| formula | case | theory | result |
|---|---|---|---|
| product complex of the vapor-phase ligand redistribution TiH3F + SiH4 → TiH4 + SiH3F | singlet | ωB97X-D3(BJ) | separation of the silicon and fluorine atoms between which the reaction forms a bond 1.61 Å; Mayer bond index of the Si-F bond that the reaction creates 1.09 |
| transition state for the gas-phase ligand-exchange reaction MoF5 + SiH(CH3)3 → MoHF4 + SiF(CH3)3 | doublet path | ωB97X-V | length of the forming Si–F bond 2.00 Å; Mayer bond order of the developing silicon–fluorine bond 0.40 |